## As<sub>2</sub>Se<sub>3</sub> (space group C2/m), Si<sub>Se</sub> defect, Wyckoff letter i, multiplicity 4, bonded to 3 As, mean bond length 2.64 Å
DD-RSH-CAM results
d<sub>NN</sub>(Si–Se) at q = 0: 2.37 angstrom
Si off-site displacement, q = 0: 0.84 angstrom
d<sub>NN</sub>(Si–As) at q = -2: 2.41 angstrom
Si off-site displacement, q = -2: 0.20 angstrom

## sphalerite ZnSe, Si<sub>i</sub> defect
HSE06 results
remark: the guest may have taken a host atom's site
d<sub>NN</sub>(Si–Se) at q = +4: 2.30 angstrom